First-principles data

NiAu₄ [I4/m, no. 87] was studied in EAM (force field), where its lowest ω_opt(Γ) (< 0 if imaginary) equals 69.20 1/cm.

Within DFT-PBEsol, half-Heusler TiRhSb [F-43m] is found to have a lowest ω_opt(Γ) (< 0 if imaginary) of 208.7 1/cm.

Mg₂Zn₂Al [P4/mbm, no. 127] was studied in PET-OMAD-S (machine-learned potential), where its lowest ω_opt(Γ) (< 0 if imaginary) equals 83.33 1/cm.

AuNiSb [F4̄3m, no. 216] was studied in DFT-PBEsol, where its lowest ω_opt(Γ) (< 0 if imaginary) equals 117.0 1/cm.

CoCu₂Al₈ [C2/m, no. 12] was studied in SevenNet-l3i5 (machine-learned potential), where its lowest ω_opt(Γ) (< 0 if imaginary) equals 80.57 1/cm.

Within DFT-PBEsol, CsNa2H3 [Immm] is found to have a lowest ω_opt(Γ) (< 0 if imaginary) of 78.43 1/cm.

MgVCo2 [P4/mmm] was studied in DFT-PBEsol, where its lowest ω_opt(Γ) (< 0 if imaginary) equals 161.3 1/cm.

HgZn₄S₄Se [Imm2, no. 44] was studied in PET-OMat-S (machine-learned potential), where its lowest ω_opt(Γ) (< 0 if imaginary) equals 30.10 1/cm.

AlZrTaO₆ [P4₂nm, no. 102] was studied in MACE-MPA-0 (machine-learned potential), where its lowest ω_opt(Γ) (< 0 if imaginary) equals 59.46 1/cm.

BaIrGaO₆ [P312, no. 149] was studied in DFT-PBEsol, where its lowest ω_opt(Γ) (< 0 if imaginary) equals 81.01 1/cm.

MnHfSb₂ [P3̄m1, no. 164] was studied in PET-OMat-S (machine-learned potential), where its lowest ω_opt(Γ) (< 0 if imaginary) equals 128.6 1/cm.

CsAsF4 [C2] was studied in PET-MAD-S 1.6 (machine-learned potential), where its lowest ω_opt(Γ) (< 0 if imaginary) equals 63.44 1/cm.